1. ordered CdS₀.₈Te₀.₂ (space group R3m, #160): MACE-MPA-0 (machine-learned potential) enthalpy of formation -0.6 eV per atom
2. PbZn₃S₄ (space group P-43m, #215): HSE06 (remark: doubtful: it includes the strain energy of another functional's geometry) enthalpy of formation -0.7 eV per atom
3. ScGa3N3As (space group P3m1): LDA (remark: doubtful: it includes the strain energy of another functional's geometry) enthalpy of formation -0.9 eV per atom
4. Ni₂PdPt₃Sb₆ (space group R-3, #148): r²SCAN enthalpy of formation -0.4 eV per atom
5. In2Al5As4Sb3 (space group R3m): HSE06 enthalpy of formation -0.4 eV per atom
6. PoAlGaSe4 (space group I-4): BLYP (remark: doubtful: it includes the strain energy of another functional's geometry) enthalpy of formation -0.6 eV per atom
7. Ba₂AuTlO₄ (space group P4/mmm, #123): r²SCAN enthalpy of formation -1.7 eV per atom
8. HfV2SiC4 (space group P3m1): RPA@r2SCAN enthalpy of formation 0.1 eV per atom
9. ordered BeCd₀.₅Zn₀.₅Te₂ (space group I-4, #82): r2SCAN+D4 enthalpy of formation -0.5 eV per atom
10. HgHf₂Ti (space group P4/mmm, #123): MACE-MPA-0 (machine-learned potential) enthalpy of formation -0.1 eV per atom
11. ordered AlTe₀.₅Se₀.₅ (space group P-6m2, #187): rVV10 enthalpy of formation -0.5 eV per atom
12. Nb₂Cr₃Co (space group R-3m, #166): HSE06 enthalpy of formation 0.7 eV per atom
13. Hg3Sb2I2 (space group P-1): LDA (remark: doubtful: it includes the strain energy of another functional's geometry) enthalpy of formation -0.2 eV per atom
14. nickel carbodiimide (NiCN₂) (space group Cmcm, #63): PET-OMat-S (machine-learned potential) enthalpy of formation 0.2 eV per atom
15. RbTlCuAuI4 (space group C2): HSE06 enthalpy of formation -0.8 eV per atom
16. MnFeIr₂ (space group I-4m2, #119): PET-OMat-S (machine-learned potential) enthalpy of formation -0.1 eV per atom
17. ordered In₀.₅Ga₀.₂₅Al₀.₂₅Sb (space group Amm2, #38): LDA (remark: doubtful: it includes the strain energy of another functional's geometry) enthalpy of formation -0.1 eV per atom
18. Ta₃WN₄ (space group P-6m2, #187): r²SCAN enthalpy of formation -1.0 eV per atom
19. InBiSe₂ (space group R3m, #160): mBEEF enthalpy of formation -0.3 eV per atom
20. ordered Al₀.₅In₀.₅Te (space group I222, #23): LAK (remark: doubtful: it includes the strain energy of another functional's geometry) enthalpy of formation -0.2 eV per atom
21. BaIr (space group P6₃/mmc, #194): r²SCAN (remark: doubtful: two programs disagree under PBEsol) enthalpy of formation -0.3 eV per atom
22. BaSr₃AsGe₃ (space group Pmm2, #25): PBEsol enthalpy of formation -0.7 eV per atom
23. TaRhAu2 (space group P4/mmm): r²SCAN enthalpy of formation 0.0 eV per atom
24. YAgS2 (space group C2/m): HSE06 enthalpy of formation -1.6 eV per atom
25. ordered CdS₀.₂₅Se₀.₅Te₀.₂₅ (space group P4mm, #99): rMS-RPBEl (remark: doubtful: it includes the strain energy of another functional's geometry) enthalpy of formation -0.3 eV per atom
26. Mo3SSe2Te3 (space group P3m1): rVV10 enthalpy of formation -0.2 eV per atom
27. TaWRu₄Ir₂ (space group C2/m, #12): r²SCAN enthalpy of formation -0.3 eV per atom
28. Rh3CuGa2 (space group P-3m1): PET-OMat-S (machine-learned potential) enthalpy of formation -0.5 eV per atom
29. Ti2NbSn (space group Ama2): HSE06 (remark: doubtful: it includes the strain energy of another functional's geometry) enthalpy of formation -0.3 eV per atom
30. ordered Zr₀.₅Ti₁.₅N₂O (space group Cm, #8): HSE06 enthalpy of formation -2.1 eV per atom
31. NbTeS₄ (space group C2/m, #12): rVV10 enthalpy of formation -0.5 eV per atom
32. KB₂SbO₆ (space group R-3, #148): r²SCAN enthalpy of formation -2.2 eV per atom